Computed values

Q: What does HSE06 at r²SCAN's lattice give for an oxygen–vacancy defect pair (O_N–V_N) in β-trisilicon tetranitride (charge 0, C1 but nearly Cs symmetry)?
A: The average O–Si bond length over 2 bonds to the defect O is 1.653 Å.